Simulation summary

| crystal | symmetry | functional | result |
|---|---|---|---|
| SrRhIrSn2 | P4/nmm | r2SCAN meta-GGA | d_NN(Ir–Sn) 2.65 Å; d_NN(Rh–Sn) 2.65 Å; d_NN(Sr–Sn) 3.42 Å |
| La12Co6Au | Im-3 | r2SCAN meta-GGA | nearest-neighbour spacing d(Co–Co) 2.28 Å; d_NN(La–Co) 2.77 Å; d_NN(La–Au) 3.66 Å |